With PBEsol, we obtain for TaNaS₃ (R3c) a heat of formation of -0.95 eV atom⁻¹.